DFT results

formula; system; theory; remark; quadrupole coupling C_Q of ¹¹⁵In [MHz]
In-Ga-O in the amorphous phase (In:Ga at. ratio 2:1); In atom (bonded to 6 O at 2.09 to 2.25 Å), defect-free quenched configuration #6; r2SCAN with semicore states; "such values missed their lab check, which had only other elements; a learned potential made the glass"; -222
amorphous In-Ga-Zn oxide (In:Ga:Zn = 3:2:1); "In atom (bonded to 6 O; 3.66 Å from the defect) at an O vacancy holding one H (charge +1; as H on metal; the missing O was bonded to 1 In, 1 Ga and 1 Zn; nearest metals Ga at 1.7 Å, In at 2.0 Å, Zn at 3.2 Å, Ga at 3.2 Å and In at 3.7 Å)"; LAK on r2SCAN geometries; "such values missed their lab check, which had only other elements; a learned potential made the glass; includes a lasting rearrangement of the glass"; -364